DFT results

We ran r²SCAN+rVV10 on one H2 molecule in amorphous InGaZnO4 (at one cell's bottleneck, centred 1.51 Å from the nearest atom of the undisturbed glass, closest contact H to O 1.86 Å) (remark: not checked against measurements; a learned potential made the glass; bonds of the glass change; for the intact gas, which may also react with the glass; the gas reacts beyond the saddle) and found that its overall permeation barrier along the optimal minimum-energy path (MEP) through the glass, referenced to the isolated gas species is 1.73 eV, its ETS − E_min for diffusion (TS: highest point of the easiest path through the glass, min: lowest-energy site) is 1.72 eV and its ΔE_ZPE for the barrier to permeation is 0.17 eV.